| formula | symmetry | case | theory | remark | result |
|---|---|---|---|---|---|
| trigonal LiNbO3 | - | Sb_Li center, atoms exchanged with reservoirs of the pure elements | r2SCAN with HSE06 band edges | an unsure finite-size correction; not checked against measurements | formation energy with Fermi level in mid gap 0.78 eV; most stable charge with Fermi level in mid gap 4 e |
| trigonal Te | - | O_i center, atoms exchanged with reservoirs of the pure elements | HSE06 | an unsure finite-size correction; a lower state may be missing; not checked against measurements | formation energy with Fermi level in mid gap -0.15 eV; most stable charge with Fermi level in mid gap 0.00 e; formation energy with Fermi level at valence band top (charge 0) -0.15 eV |
| monoclinic Al7N8Sc | Cm | Na_Al center, atomically ordered alloy, substitution at the 2a Wyckoff site, 4 neighbouring N atoms, average site–N distance 1.91 Å, atoms exchanged with the pure elements | rev-vdW-DF2 with HSE06 band edges | a lower state may be missing; not converged with the cell's size; not checked against measurements | formation energy with Fermi level in mid gap 4.91 eV; most stable charge with Fermi level in mid gap -2 e |
| WO3 | P21/c | interstitial F, with the pure elements as reservoirs | rev-vdW-DF2 with HSE06 band edges | a lower state may be missing; the guest may have taken a host atom's site; not checked against measurements | formation energy with Fermi level in mid gap -0.59 eV; most stable charge with Fermi level in mid gap 3 e |
| anatase O2Ti | - | Sr_Ti center, atoms exchanged with reservoirs of the pure elements | rev-vdW-DF2 with HSE06 band edges | not converged with the cell's size; not checked against measurements | formation energy with Fermi level in mid gap 5.88 eV; most stable charge with Fermi level in mid gap -2 e |
| tetragonal O2Zr | - | Mo_Zr center, atoms exchanged with reservoirs of the pure elements | rev-vdW-DF2 with HSE06 band edges | not checked against measurements | formation energy with Fermi level in mid gap 5.22 eV; most stable charge with Fermi level in mid gap 2 e |
| alpha-AlF3 | - | As_F center, atoms exchanged with reservoirs of the pure elements | HSE06 | not checked against measurements | formation energy with Fermi level in mid gap 9.82 eV; most stable charge with Fermi level in mid gap 1 e; formation energy with Fermi level at valence band top (charge +4) -7.03 eV; formation energy with Fermi level at valence band top (charge +3) -3.57 eV; formation energy with Fermi level at valence band top (charge +2) 0.02 eV; formation energy with Fermi level at valence band top (charge +1) 4.56 eV |
| monoclinic Al7InN8 | Cm | H_N center, ordered alloy, Wyckoff position 4b coordinated by 3 Al and 1 In atoms at 1.92 Å on average, using elemental reservoirs | r2SCAN with HSE06 band edges | not checked against measurements | formation energy with Fermi level in mid gap 3.84 eV; most stable charge with Fermi level in mid gap 2 e |
| monoclinic HfO2 | - | Co_i center, atoms exchanged with reservoirs of the pure elements | HSE06 | a lower state may be missing; a hybrid suits this metal reservoir poorly; not checked against measurements | formation energy with Fermi level in mid gap 1.61 eV; most stable charge with Fermi level in mid gap 2 e; formation energy with Fermi level at valence band top (charge +3) -5.10 eV; formation energy with Fermi level at valence band top (charge +2) -4.08 eV; formation energy with Fermi level at valence band top (charge +1) -1.08 eV; formation energy with Fermi level at valence band top (charge 0) 3.56 eV |
| HfZrO4 | P21 | Cu on Hf's site, an ordered alloy, with the pure elements as reservoirs | r2SCAN with HSE06 band edges | not checked against measurements | formation energy with Fermi level in mid gap 9.36 eV; most stable charge with Fermi level in mid gap -2 e |
| h-BN | P63/mmc | Hf_B center, atoms exchanged with reservoirs of the pure elements | HSE06 | a hybrid suits this metal reservoir poorly; not checked against measurements | formation energy with Fermi level in mid gap 3.69 eV; most stable charge with Fermi level in mid gap 1 e; formation energy with Fermi level at valence band top (charge +1) 0.93 eV; formation energy with Fermi level at valence band top (charge 0) 4.81 eV; formation energy with Fermi level at valence band top (charge -1) 9.52 eV |
| alpha-As2Se3 | - | Al_i center, atoms exchanged with reservoirs of the pure elements | r2SCAN+rVV10 with HSE06 band edges | a lower state may be missing; not checked against measurements | formation energy with Fermi level in mid gap 0.13 eV; most stable charge with Fermi level in mid gap 1 e |
| zinc-blende GaAs | F-43m | interstitial B, with the pure elements as reservoirs | r2SCAN with HSE06 band edges | a lower state may be missing; not checked against measurements | formation energy with Fermi level in mid gap 4.06 eV; most stable charge with Fermi level in mid gap 1 e |
| zinc-blende GeSi | F-43m | Co on Si's site, with the pure elements as reservoirs | HSE06 | a hybrid suits this metal reservoir poorly; not checked against measurements | formation energy with Fermi level in mid gap 1.53 eV; most stable charge with Fermi level in mid gap -1 e; formation energy with Fermi level at valence band top (charge 0) 1.72 eV; formation energy with Fermi level at valence band top (charge -1) 2.08 eV; formation energy with Fermi level at valence band top (charge -2) 2.87 eV |
| cubic AlAs | - | Ag_i center, atoms exchanged with reservoirs of the pure elements | rev-vdW-DF2 with HSE06 band edges | a lower state may be missing; not checked against measurements | formation energy with Fermi level in mid gap 1.87 eV; most stable charge with Fermi level in mid gap 1 e |
| diamond-cubic Ge | - | S_Ge center, atoms exchanged with reservoirs of the pure elements | HSE06 | an unsure finite-size correction; not checked against measurements | formation energy with Fermi level in mid gap 1.54 eV; most stable charge with Fermi level in mid gap 1 e; formation energy with Fermi level at valence band top (charge +2) 0.98 eV; formation energy with Fermi level at valence band top (charge +1) 1.16 eV; formation energy with Fermi level at valence band top (charge 0) 1.67 eV |